First-principles data

the first intermediate in the aqueous cleavage of the Si-O bond of Si(OH)2F-OSiH3 (a cluster model of SiO2) by H3PO4, no further explicit waters, etchant at 1 mol/L, associative path; at this point: adduct / ωB97M-V/SMD//B3LYP-D4 / Si(central)–O(leaving) Wiberg index 0.70 / central Si atomic charge (IAO) 1.94 e / partial charge on the leaving oxygen from intrinsic atomic orbital analysis -1.02 e
first intermediate along the aqueous acid-hydrolysis pathway, with H3O⁺, for the Si-O bond of Si(OSiH3)F2-OSiH3 (SiO2 cluster), 2 further explicit waters, etchant at 1 mol/L, associative path; at this point: adduct / ωB97M-V/SMD//B3LYP-D4 / Si(central)–O(leaving) Wiberg index 0.66 / central Si atomic charge (IAO) 1.99 e / partial charge on the leaving oxygen from intrinsic atomic orbital analysis -0.99 e
2nd TS of Si-O scission in SiO2 wet etching (etchant H3PO4, water solvent, cluster model Si(OSiH3)(OH)2-OSiH3), 2 further explicit waters, etchant at 1 mol/L, associative path; at this point: H transfer / ωB97M-V/SMD//B3LYP-D4 / Si(central)–O(leaving) Wiberg index 0.46 / central Si atomic charge (IAO) 1.88 e / partial charge on the leaving oxygen from intrinsic atomic orbital analysis -0.90 e
intermediate in the aqueous cleavage of the Si-O bond of Si(CH3)2-O in the ring Si(CH3)2O(SiH2O)3 (a cluster model of a low-k organosilicate) by HF2⁻, 3 further explicit waters, etchant at 1 mol/L, associative path; at this point: adduct / ωB97M-V/SMD//B3LYP-D4 / Si(central)–O(leaving) Wiberg index 0.54 / central Si atomic charge (IAO) 1.68 e / partial charge on the leaving oxygen from intrinsic atomic orbital analysis -1.03 e / Si-F Wiberg bond order (new bond) 0.30
first transition state in the aqueous cleavage of the Si-O bond of Si(OH)3-OSi(NH2)3 (a cluster model of silicon oxynitride) by H3PO4, 3 further explicit waters, etchant at 1 mol/L, associative path; at this point: Si-O forms / ωB97M-V/SMD//B3LYP-D4 / Si(central)–O(leaving) Wiberg index 0.68 / central Si atomic charge (IAO) 1.90 e / partial charge on the leaving oxygen from intrinsic atomic orbital analysis -1.00 e / WBI(Si–O, forming) 0.23
first transition state in the aqueous cleavage of the Si-O bond of Si(OH)2-O in the ring Si(OH)2O(SiH2O) (a cluster model of strained SiO2) by H3PO4 with H3O⁺, 3 further explicit waters, etchant at 1 mol/L, its parts already together, associative path; at this point: Si-O forms / ωB97M-V/SMD//B3LYP-D4 / Si(central)–O(leaving) Wiberg index 0.65 / central Si atomic charge (IAO) 1.92 e / partial charge on the leaving oxygen from intrinsic atomic orbital analysis -1.01 e / WBI(Si–O, forming) 0.13
first transition state in the aqueous cleavage of the Si-O bond of Si((CH2)3NH2)(OH)2-OSiH3 (a cluster model of a low-k film or a silane's monolayer) by H3PO4, 3 further explicit waters, etchant at 1 mol/L, associative path; at this point: Si-O forms / ωB97M-V/SMD//B3LYP-D4 / Si(central)–O(leaving) Wiberg index 0.61 / central Si atomic charge (IAO) 1.77 e / partial charge on the leaving oxygen from intrinsic atomic orbital analysis -1.03 e / WBI(Si–O, forming) 0.30
first intermediate of Si-O bond rupture in Si(OSiH3)F2-OSiH3 (cluster representation of SiO2) by F⁻ in water, 6 further explicit waters, etchant at 1 mol/L, associative path; at this point: adduct / ωB97M-V/SMD//B3LYP-D4 / Si(central)–O(leaving) Wiberg index 0.67 / central Si atomic charge (IAO) 1.99 e / partial charge on the leaving oxygen from intrinsic atomic orbital analysis -1.01 e
third transition state for Si–O bond cleavage in Si(OH)F2-OSiH3 (SiO2 cluster model) by HF in water, no further explicit waters, etchant at 1 mol/L, associative path; at this point: Si-O breaks / ωB97M-V/SMD//B3LYP-D4 / Si(central)–O(leaving) Wiberg index 0.14 / central Si atomic charge (IAO) 2.10 e / partial charge on the leaving oxygen from intrinsic atomic orbital analysis -0.86 e
the second transition state in the aqueous cleavage of the Si-O bond of Si(OH)3-OSO2OH (a cluster model of SiO2 in sulfuric acid) by water (helped by NH3), 3 further explicit waters, etchant at 1 mol/L, associative path; at this point: Si-O breaks / ωB97M-V/SMD//B3LYP-D4 / Si(central)–O(leaving) Wiberg index 0.21 / central Si atomic charge (IAO) 1.90 e / partial charge on the leaving oxygen from intrinsic atomic orbital analysis -1.02 e
third transition state in the aqueous cleavage of the Si-O bond of SiF3-OSn(OH)3 (a cluster model of a silicate of Sn) by water, 3 further explicit waters, in pure water, associative path; at this point: 2 H transfers / ωB97M-V/SMD//B3LYP-D4 / Si(central)–O(leaving) Wiberg index 0.67 / central Si atomic charge (IAO) 2.00 e / partial charge on the leaving oxygen from intrinsic atomic orbital analysis -0.95 e
first transition state in the aqueous cleavage of the Si-O bond of Si(OH)3-OAs(OH)2 (a cluster model of arsenic-doped oxide) by OH⁻ with N(CH3)4⁺, 3 further explicit waters, etchant at 1 mol/L, its parts already together, associative path; at this point: Si-O forms and H transfer / ωB97M-V/SMD//B3LYP-D4 / Si(central)–O(leaving) Wiberg index 0.69 / central Si atomic charge (IAO) 1.84 e / partial charge on the leaving oxygen from intrinsic atomic orbital analysis -0.97 e / WBI(Si–O, forming) 0.43
the second transition state in the aqueous cleavage of the Si-O bond of Si(OH)2F-OSiH3 (a cluster model of SiO2) by HF2⁻, 6 further explicit waters, etchant at 1 mol/L, associative path; at this point: H transfer / ωB97M-V/SMD//B3LYP-D4 / Si(central)–O(leaving) Wiberg index 0.44 / central Si atomic charge (IAO) 1.95 e / partial charge on the leaving oxygen from intrinsic atomic orbital analysis -0.93 e
first transition state in the aqueous cleavage of the Si-O bond of Si(OH)2-O in the ring Si(OH)2O(SiH2O) (a cluster model of strained SiO2) by F⁻ with NH4⁺, 3 further explicit waters, etchant at 1 mol/L, its parts already together, associative path; at this point: Si-F forms / ωB97M-V/SMD//B3LYP-D4 / Si(central)–O(leaving) Wiberg index 0.65 / central Si atomic charge (IAO) 1.89 e / partial charge on the leaving oxygen from intrinsic atomic orbital analysis -1.05 e / WBI(Si–F, forming) 0.13
first intermediate in the aqueous cleavage of the Si-O bond of Si(CH3)(OH)2-OSi(OH)3 (a cluster model of a low-k organosilicate) by HF2⁻, 3 further explicit waters, etchant at 1 mol/L, associative path; at this point: adduct / ωB97M-V/SMD//B3LYP-D4 / Si(central)–O(leaving) Wiberg index 0.43 / Si-F Wiberg bond order (new bond) 0.47
second intermediate in the aqueous cleavage of the Si-O bond of Si(OH)3-OC2H5 (a cluster model of deposited SiO2) by water, 3 further explicit waters, in pure water, associative path; at this point: adduct / ωB97M-V/SMD//B3LYP-D4 / Si(central)–O(leaving) Wiberg index 0.54 / central Si atomic charge (IAO) 1.86 e / partial charge on the leaving oxygen from intrinsic atomic orbital analysis -0.74 e